Task: estimate the PET-OMat-S (machine-learned potential) result for La2LuAlO6 (R-3, No. 148) (ε_biax = -2.25% in the (0001) plane).
Answer: E_strain 12.78 meV per atom and mean biaxial stress (tension positive) -6.927 GPa

Task: estimate the Tersoff (force field) result for Ge5Si3 (Cm, No. 8) (uniaxially strained by -2% along [010]).
Answer: E_strain 3.866 meV per atom and σ_uniaxial (tensile > 0) -2.833 GPa

Q: What does rigid-ion Morse (force field) give for cubic SrTiO3 (Pm-3m, No. 221) (ε_biax = -1% in the (001) plane)?
A: The E_strain is 1.998 meV per atom and the mean biaxial stress (tension positive) is -2.695 GPa.

Task: estimate the MACE-MPA-0 (machine-learned potential) result for a sheet of Sn2VSe6 (+1.5% biaxial strain in its plane).
Answer: E_strain 3.459 meV per atom and average in-plane stress (tensile positive) 0.853 N/m

Q: What does MACE-MPA-0 (machine-learned potential) give for CaCeCuO4 (Aem2, No. 39) (ε_biax = +0.5% in the (001) plane)?
A: The E_strain is 0.335 meV per atom and the mean biaxial stress (tension positive) is 0.816 GPa.

Task: estimate the SevenNet-0 (machine-learned potential) result for In2AlP2As (P3m1, No. 156) (ε_biax = +3% in the (0001) plane, all other strains zero).
Answer: E_strain 18.84 meV per atom and mean biaxial stress (tension positive) 3.733 GPa

Q: What does MACE-MPA-0 (machine-learned potential) give for MgZnO2 (Ima2, No. 46) (uniaxially strained by +2.25% along [010])?
A: The E_strain is 2.259 meV per atom and the σ_uniaxial (tensile > 0) is 2.569 GPa.

Q: What does DFT-PBE give for a sheet of Nb2MoWS8 (-0.5% biaxial strain in its plane)?
A: The E_strain is 0.748 meV per atom and the average in-plane stress (tensile positive) is -0.774 N/m.

Task: estimate the PET-OMat-S (machine-learned potential) result for RuCo2NiSi8 (R3m, No. 160) (ε_biax = -2% in the (10-10) plane).
Answer: E_strain 6.416 meV per atom and mean biaxial stress (tension positive) -3.842 GPa

Q: What does PET-OMat-S (machine-learned potential) give for Ga2Al2SnO8 (C2/m, No. 12) (ε_biax = +2% in the (100) plane, all other strains zero)?
A: The E_strain is 11.45 meV per atom and the mean biaxial stress (tension positive) is 7.612 GPa.

Task: estimate the MACE-MPA-0 (machine-learned potential) result for Co10NiCu (P3m1, No. 156) (ε_biax = +1.6% in the (0001) plane).
Answer: E_strain 6.710 meV per atom and mean biaxial stress (tension positive) 5.844 GPa

Q: What does SevenNet-l3i5 (machine-learned potential) give for ZnSiAsSb (R3m, No. 160) (ε_biax = +1% in the (0001) plane, all other strains zero)?
A: The E_strain is 1.563 meV per atom and the mean biaxial stress (tension positive) is 0.974 GPa.

Q: What does PET-OMat-S+D3(BJ) (machine-learned potential) give for ScInN2 (R-3m, No. 166) (ε_biax = -0.8% in the (0001) plane)?
A: The E_strain is 1.975 meV per atom and the mean biaxial stress (tension positive) is -3.359 GPa.

Q: What does DFT-PBEsol give for Mg3ZnSn2O8 (R-3m) (+1.6% uniaxial strain along [0001], other dimensions held)?
A: The E_strain is 2.203 meV per atom and the σ_uniaxial (tensile > 0) is 4.286 GPa.

Task: estimate the PET-MAD-S 1.6 (machine-learned potential) result for HfSiC2 (P3m1, No. 156) (ε_biax = +1.5% in the (0001) plane).
Answer: E_strain 6.825 meV per atom and mean biaxial stress (tension positive) 5.317 GPa

Task: estimate the MACE-MPA-0 (machine-learned potential) result for Pb2TiSnO6 (P4mm, No. 99) (ε_biax = +3.6% in the (110) plane, all other strains zero).
Answer: E_strain 22.52 meV per atom and mean biaxial stress (tension positive) 6.376 GPa